Simulation summary

Within scalar-relativistic ωB97M-V, a pair of neutral Os and Pt atoms in vacuum (lowest electronic state found, relative to the separated-atom limit) (remark: not checked against measurements; lacks spin-orbit coupling, which matters here) is found to have an interaction energy (1.8 Å apart) of 3.274 eV, an interaction energy (2 Å apart) of -1.241 eV and an interaction energy (2.2 Å apart) of -2.558 eV.

Within scalar-relativistic PBE0, a pair of neutral Fe and Ga atoms in vacuum (lowest electronic state found, relative to the separated-atom limit) (remark: not checked against measurements) is found to have an interaction energy (0.25 Å apart) of 8511.1 eV, an interaction energy (0.3 Å apart) of 5521.4 eV, an interaction energy (0.35 Å apart) of 3792.7 eV, an interaction energy (0.4 Å apart) of 2588.6 eV, an interaction energy (0.45 Å apart) of 1777.7 eV and an interaction energy (0.5 Å apart) of 1254.2 eV.